Computed values

r²SCAN run on N3PSn (No. 4) finished: net magnetic moment μ = 0.00 μB per atom
r²SCAN run on EuK3O8V2 (No. 11) (remark: the magnetic order is undecided) finished: net magnetic moment μ = 0.43 μB per atom
r²SCAN run on AlCo6Fe5 (No. 139) finished: net magnetic moment μ = 2.07 μB per atom
r²SCAN run on Cu2Ge2Nd (No. 139) (remark: 4f moments left out) finished: net magnetic moment μ = 0.00 μB per atom